First-principles data

SCAN gives Ta substituting for W in WOCl4 in I4 (1 in 5) a net spin moment of the cell of 0.981 μB and a largest spin moment on one atom of 0.131 μB.
BLYP gives Ba substituting for K (site 2 of 2) in K2InBiCl6 in R3 (1 in 8) a net spin moment of the cell of 1 μB and a largest spin moment on one atom of 0.369 μB.
HSE06 predicts that silver on the manganese site in GaGeMn in P4/nmm (1 in every 8 substituted) (remark: doubtful) has a net spin moment of the cell of 26.78 μB.
rMS-RPBEl gives Cr substituting for Mg in NiAs-type MgTe in P63/mmc (1 in 24) a net spin moment of the cell of 4.001 μB and a largest spin moment on one atom of 3.825 μB.
LDA predicts that Al substituting for Hg in CuHgF5 in P-1 (1 in 4) (remark: doubtful: the run may have ended in a false, metastable or unconverged electronic or spin state) has a net spin moment of the cell of 0.000 μB and a largest spin moment on one atom of 0.000 μB.
AM05 gives Zn substituting for B (site 2 of 5) in Al2B5N7 in R3m (20% Zn) (remark: doubtful) a net spin moment of the cell of 0.224 μB and a largest spin moment on one atom of 0.135 μB.
vdW-DF2 gives silver on the germanium site in chalcopyrite-type zinc germanium phosphide (1 in every 8 substituted) (remark: doubtful: the moment doesn't fit the electron count, so bands are partly filled on this k-mesh) a net spin moment of the cell of 0.682 μB and a largest spin moment on one atom of 0.060 μB.
r2SCAN predicts that a neutral As vacancy (site 2 of 4) in Ga5AlAs4Sb2 in Pmm2 (24-atom cell) (remark: doubtful) has a net spin moment of the cell of 0.333 μB and a largest spin moment on one atom of 0.042 μB.
LDA predicts that silver on the cadmium site (next to 1 S and 3 Se) in Cd5HgS2Se4 in P3 (1 in every 15 substituted) (remark: doubtful: the moment doesn't fit the electron count, so bands are partly filled on this k-mesh) has a net spin moment of the cell of 0.500 μB and a largest spin moment on one atom of 0.064 μB.
rVV10 predicts that phosphorus on the sulfur site (site 2 of 5) in ordered Sn0.6Ge0.4SSe in P1 (1 in every 10 substituted) (remark: doubtful) has a net spin moment of the cell of 0.260 μB and a largest spin moment on one atom of 0.083 μB.
r2SCAN gives Rb substituting for Ba in BaAgCrTe3 in P21/m (1 in 4) (remark: doubtful: the moment doesn't fit the electron count, so bands are partly filled on this k-mesh) a net spin moment of the cell of 11.62 μB and a largest spin moment on one atom of 3.380 μB.
MS-PBEl gives a neutral Pt vacancy in Cs2PtSSe in Imm2 (35-atom cell) (remark: doubtful: the moment doesn't fit the electron count, so bands are partly filled on this k-mesh) a net spin moment of the cell of 1.288 μB and a largest spin moment on one atom of 0.147 μB.
PBEsol gives zinc on the boron site in B2Li3O6Sc in P21/c (1 in every 8 substituted) a net spin moment of the cell of 1 μB and a largest spin moment on one atom of 0.251 μB.
r2SCAN gives a neutral missing carbon atom (site 2 of 2) in a sheet of zinc tetracyanoborate (19 atoms per supercell) a net spin moment of the cell of 2 μB.
r2SCAN+rVV10 predicts that indium on the germanium site in melilite-type Ba2Ge2MgO7 (1 in every 4 substituted) has a net spin moment of the cell of 1 μB and a largest spin moment on one atom of 0.324 μB.
PBEsol predicts that a neutral missing boron atom (site 2 of 3) in trigonal Fe3B7O13Cl boracite (48 atoms per supercell) has a net spin moment of the cell of 27 μB and a largest spin moment on one atom of 3.546 μB.
mTASK gives cadmium on the gallium site (4-fold site) in Ca2Ga2O5 in Ima2 (with 25% cadmium) (remark: doubtful: the moment doesn't fit the electron count, so bands are partly filled on this k-mesh) a net spin moment of the cell of 0.631 μB and a largest spin moment on one atom of 0.171 μB.
mBEEF predicts that arsenic on the tellurium site (site 2 of 3) in ordered Ba0.8Sr0.2Te in R-3m (1 in every 20 substituted) has a net spin moment of the cell of 1 μB and a largest spin moment on one atom of 0.336 μB.
MS-PBEl predicts that ruthenium on the vanadium site in barium orthovanadate in R-3m (1 in every 8 substituted) has a net spin moment of the cell of 1 μB and a largest spin moment on one atom of 0.562 μB.
PBEsol predicts that Cr substituting for Mn in H2MnP2O7 in C2/c (1 in 4) has a net spin moment of the cell of 19 μB and a largest spin moment on one atom of 4.248 μB.
PBEsol predicts that O substituting for Br (site 2 of 2) in RbK2SbBr6 in R3 (1 in 18) has a net spin moment of the cell of 1 μB and a largest spin moment on one atom of 0.183 μB.
OFR2 predicts that the neutral hydrogen self-interstitial in HNRa in I4mm (24 atoms per supercell) has a net spin moment of the cell of 1 μB and a largest spin moment on one atom of 0.219 μB.
r2SCAN+D4 predicts that Cu substituting for Cd in Rb2MgCdF6 in Fm-3m (1 in 4) has a net spin moment of the cell of 1 μB and a largest spin moment on one atom of 0.805 μB.
r2SCAN predicts that silver on the tin site in 2H-tin disulfide (1 in every 9 substituted) has a net spin moment of the cell of 1 μB and a largest spin moment on one atom of 0.195 μB.